Calculated properties

## ordered Sn$_{0.25}$Ge$_{0.75}$Te in Amm2
revTPSS results
remark: doubtful: it includes the strain energy of another functional's geometry
energy of mixing from GeTe and SnTe in the I4/mmm structure: 9.434 meV/atom